DFT results

When BaSrIn2P2 in Imma is calculated with optB86b-vdW, the density of states within about 0.4 eV of the Fermi level is 0.314 states/eV per atom.

We ran DFT (LDA) on a neutral vacancy on the C sublattice (site 1 of 2) in C6 Ti5 Zr1 in C2/m, No. 12 (36-atom supercell) and found that its density of states within about 0.4 eV of the Fermi level is 0.223 states/eV per atom.

When vanadium-site Mn in Nb1 P1 V1 in P31m, No. 157 (1 in every 9 substituted) is calculated with AM05, the density of states within about 0.4 eV of the Fermi level is 0.611 states/eV per atom.

We ran DFT-PBEsol on a neutral vacancy on the C sublattice in Bi1 C2 Sn1 Y4 in P-6m2, No. 187 (32-atom supercell) and found that its density of states within about 0.4 eV of the Fermi level is 0.419 states/eV per atom.

We ran BLYP on Nb substituting for Hf (13-fold site) in Hf6CoZn2 in P-62m (5.56% Nb) and found that its density of states within about 0.4 eV of the Fermi level is 1.112 states/eV per atom.

When ordered Sc2Co3In0.5Ga0.5 in P-3m1, No. 164 is calculated with DFT-r2SCAN (remark: doubtful: it relaxed to a cell whose proportions differ from the given one's by over 8%), the density of states within about 0.4 eV of the Fermi level is 0.634 states/eV per atom, the spin polarisation near the Fermi level is -23.23 %, the shear modulus (Hill average) is 42.46 GPa, the Young's modulus (Hill average) is 113.5 GPa, the highest zone-centre vibration of the computed cell is 293.5 cm⁻¹ and the largest spin moment on one atom is 1.723 μB.

We ran vdW-DF2 on neutral interstitial C in C1 Ge5 Sn2 in Pm, No. 6 (32-atom supercell) and found that its density of states within about 0.4 eV of the Fermi level is 0.185 states/eV per atom.

When Se2 Te4 Zr3 in P-3m1, No. 164 is calculated with DFT-r2SCAN, the density of states within about 0.4 eV of the Fermi level is 0.247 states/eV per atom.